DFT results

Within r2SCAN+rVV10//rev-vdW-DF2, CH₃CH₂OH(ads) → CH₃CH₂O(ads) + H(ads) on the Ru(0001) surface (remark: not checked against measurements) is found to have a reaction energy with each species adsorbed separately of -0.83 eV. Within r2SCAN+rVV10//rev-vdW-DF2, the reaction Mo((CH3)3CN)2Cl2* + Al(CH3)2* → Mo((CH3)3CN)2Cl* + Al(CH3)2Cl* on Mo(110) (remark: this method puts whole depositions too far uphill) is found to have a reaction energy with each species adsorbed separately of 0.23 eV. The reaction OH* + Si(nBu)(OH)3 → C4H11O3Si* + H2O (Si(nBu)(OH)3 = butyltrihydroxysilane) on amorphous SiO₂ with 4.1 OH/nm² (A = 1.45 nm² per cell) was studied in HSE06-D3(BJ)//r2SCAN+rVV10 (remark: not checked against measurements; one patch of a glass that a learned potential made; the reference surface relaxed to a lower form; the slab has a lower form), where its reaction energy to the adsorbed products, relative to the separated reactants equals -0.92 eV, its ΔE, separated reactants → separated products equals -0.69 eV and its by-product desorption energy equals 0.23 eV.